We ran r2SCAN meta-GGA on LaY3Zr4O14 in No. 166 and found that its mixing enthalpy with respect to Fd-3m La2Zr2O7 and Fd-3m Y2Zr2O7 is 3.553 meV atom⁻¹.
When LaYZr2O7 in No. 74 is calculated with SevenNet-0+D3(BJ) (machine-learned potential) (remark: doubtful: the cell and its end members may not have kept one structure), the mixing enthalpy with respect to Fd-3m La2Zr2O7 and Fd-3m Y2Zr2O7 is 4.314 meV atom⁻¹.